{"compound": "Sc6HfGeN", "space_group": "F-43m, no. 216", "method": "PET-OMat-S (machine-learned potential)", "remark": "without LO-TO splitting", "highest optical phonon frequency at Γ [cm⁻¹]": 443}
{"compound": "MnGe4Se5", "space_group": "I4, no. 79", "method": "PBEsol", "remark": "not the ground state; without LO-TO splitting", "highest optical phonon frequency at Γ [cm⁻¹]": 159}
{"compound": "C16H10ZnN4O2", "space_group": "P-1, no. 2", "system": "at 1 GPa", "method": "rVV10", "remark": "without LO-TO splitting", "highest optical phonon frequency at Γ [cm⁻¹]": 3135}
{"compound": "intermetallic Pt4NiCu5", "space_group": "P4/mmm, no. 123", "method": "PET-OMat-S (machine-learned potential)", "remark": "without LO-TO splitting", "highest optical phonon frequency at Γ [cm⁻¹]": 251}
{"compound": "C4H5N3O2", "space_group": "P1, no. 1", "system": "at 1.5 GPa", "method": "r2SCAN+D3(BJ)", "remark": "without LO-TO splitting", "highest optical phonon frequency at Γ [cm⁻¹]": 3249}
{"compound": "copper vanadium oxide CuV3O8", "space_group": "C2/m, no. 12", "method": "PBEsol", "remark": "without LO-TO splitting", "highest optical phonon frequency at Γ [cm⁻¹]": 923}
{"compound": "ordered Nb0.75Ta0.25Mo", "space_group": "P4/mmm, no. 123", "method": "MACE-MPA-0 (machine-learned potential)", "remark": "without LO-TO splitting", "highest optical phonon frequency at Γ [cm⁻¹]": 249}
{"compound": "intermetallic Cr13CoIr2", "space_group": "P4/mmm, no. 123", "method": "MACE-MPA-0 (machine-learned potential)", "remark": "without LO-TO splitting", "highest optical phonon frequency at Γ [cm⁻¹]": 259}
{"compound": "Co7Al", "space_group": "Fm-3m", "method": "PET-OMat-S (machine-learned potential)", "remark": "without LO-TO splitting", "highest optical phonon frequency at Γ [cm⁻¹]": 365}
{"compound": "intermetallic CaLaYCu6", "space_group": "P6/mmm, no. 191", "method": "r2SCAN", "remark": "without LO-TO splitting", "highest optical phonon frequency at Γ [cm⁻¹]": 226}
{"compound": "CoAu3", "space_group": "I4/mmm", "method": "EAM (force field)", "remark": "not the ground state; without LO-TO splitting", "highest optical phonon frequency at Γ [cm⁻¹]": 160}
{"compound": "lithium calcium silver phosphide LiCa2AgP2", "space_group": "P-6m2, no. 187", "method": "PBEsol", "remark": "without LO-TO splitting", "highest optical phonon frequency at Γ [cm⁻¹]": 453}
{"compound": "intermetallic Ni3AgCuAl3", "space_group": "Pmm2, no. 25", "method": "SevenNet-0 (machine-learned potential)", "remark": "without LO-TO splitting", "highest optical phonon frequency at Γ [cm⁻¹]": 366}
{"compound": "ordered In0.75Ga0.25P", "space_group": "Amm2, no. 38", "system": "(001) plane strained biaxially by +0.75%", "method": "PET-OMat-S (machine-learned potential)", "remark": "without LO-TO splitting", "highest optical phonon frequency at Γ [cm⁻¹]": 321}
{"compound": "TaZrTi2O8", "space_group": "P422", "method": "SevenNet-l3i5 (machine-learned potential)", "remark": "without LO-TO splitting", "highest optical phonon frequency at Γ [cm⁻¹]": 675}
{"compound": "zinc lanthanum bismuth oxide Zn2LaBiO6", "space_group": "R-3, no. 148", "method": "MACE-MPA-0+D3(BJ) (machine-learned potential)", "remark": "without LO-TO splitting", "highest optical phonon frequency at Γ [cm⁻¹]": 606}
{"compound": "Ba5As2OSe", "space_group": "P4/mmm, no. 123", "method": "SevenNet-0 (machine-learned potential)", "remark": "without LO-TO splitting", "highest optical phonon frequency at Γ [cm⁻¹]": 283}
{"compound": "Lu2ScAlO6", "space_group": "C2/m", "system": "+1.5% uniaxial strain along [010]", "method": "PBEsol", "remark": "without LO-TO splitting", "highest optical phonon frequency at Γ [cm⁻¹]": 708}
{"compound": "intermetallic TiPd2Co", "space_group": "P4/mmm, no. 123", "method": "PBEsol", "remark": "without LO-TO splitting", "highest optical phonon frequency at Γ [cm⁻¹]": 237}
{"compound": "InSbSe2", "space_group": "P4/mmm", "method": "GAM", "remark": "without LO-TO splitting", "highest optical phonon frequency at Γ [cm⁻¹]": 113}
{"compound": "Mg2Al2CdS6", "space_group": "C2/m", "method": "PET-OMat-S (machine-learned potential)", "remark": "without LO-TO splitting", "highest optical phonon frequency at Γ [cm⁻¹]": 382}
{"compound": "intermetallic NbCo2Al3", "space_group": "P4/mmm, no. 123", "method": "PBEsol", "remark": "without LO-TO splitting", "highest optical phonon frequency at Γ [cm⁻¹]": 395}
{"compound": "intermetallic Ni2AuAgIn2", "space_group": "Amm2, no. 38", "method": "MACE-MPA-0 (machine-learned potential)", "remark": "without LO-TO splitting", "highest optical phonon frequency at Γ [cm⁻¹]": 214}
{"compound": "intermetallic TiNi2Ga", "space_group": "P4/mmm, no. 123", "method": "BEEF-vdW", "remark": "without LO-TO splitting", "highest optical phonon frequency at Γ [cm⁻¹]": 288}